Computed values

## CH_ad → Cad + H_ad on the (101̄5) surface of Ru
r2SCAN+rVV10//rev-vdW-DF2 results
remark: the same calculation in rev-vdW-DF2 missed its lab check
Ea from the adsorbed reactant: 0.88 eV